Calculated properties

BEEF-vdW on rev-vdW-DF2 geometries gives an ordered monolayer of the sulfonic acid C18H38O3S (R-SO3H → RSO3* + ½ H2, R = octadecyl) on bare Ag(111) (remark: this kind of calculation missed its lab check) a coverage Γ of lowest E per molecule (tested at 3.47, 3.97 and 4.63) of 3.47 molecules/nm².
rev-vdW-DF2 gives an ordered monolayer of the amine C4H11N (R-NH2 → RNH2*, R = butyl) on pristine (111) facet of Al (remark: this kind of calculation missed its lab check) a coverage Γ of lowest E per molecule (tested at 3.63, 4.15 and 4.84) of 3.63 molecules/nm².